Computed values

| Crystal | Symmetry | System | Theory | Remark | Result |
|---|---|---|---|---|---|
| UNiGa5 | #123 | - | PBEsol+SOC | not the ground state | density of states within about 0.2 eV of the Fermi level 1.079 states/eV per atom; largest orbital moment on one atom, in size 0.579 μB |
| Pb4S3Te | #12 | uniaxially strained by +1.5% along [100] | MS-PBEl | - | computed band gap 0.58 eV |
| VTi4S6Se4 | #156 | - | r2SCAN+rVV10 | - | density of states within about 0.4 eV of the Fermi level 0.336 states/eV per atom; spin polarisation near the Fermi level 33.89 %; largest spin moment on one atom 1.357 μB |
| PbHOBr | #186 | - | HSE12 | - | computed band gap 4.26 eV |
| Mo3VSe4Te4 | #6 | uniaxially strained by -3% along [010] | rev-vdW-DF2 | - | density of states within about 0.4 eV of the Fermi level 0.416 states/eV per atom; energy relative to the unstrained cell 7.262 meV/atom; uniaxial stress, positive in tension -3.491 GPa |
| C6H6S6 | #14 | - | HSE06+D3(BJ) | doubtful: it includes the strain energy of another functional's geometry | formation energy 0.04 eV/atom |
| BrI | Cmcm | - | HSE06+D3 | - | volume 42.0 Å³/atom |
| FePt6Ni | #123 | -1% biaxial strain parallel to (001) | GGA-PBEsol | - | density of states within about 0.2 eV of the Fermi level 1.126 states/eV per atom; largest spin moment on one atom 3.115 μB; energy relative to the unstrained cell 3.183 meV/atom; mean in-plane stress, positive in tension -3.626 GPa |
| Y2BiSbO6 | #146 | - | HSE | doubtful | computed band gap 4.56 eV |
| ZrRhGa | P-62m | - | HSE | - | density of states within about 0.2 eV of the Fermi level 0.479 states/eV per atom |
| Ca2Zn4AlGa3 | #21 | keeping the Ca2Zn4AlSn3 lattice | PET-OMat-S (machine-learned potential) | - | bulk modulus 23 GPa |
| NaAu3ZrTe4 | #111 | -1.2% biaxial strain parallel to (100) | r2SCAN+SOC | - | energy relative to the unstrained cell 1.695 meV/atom; mean in-plane stress, positive in tension -0.753 GPa |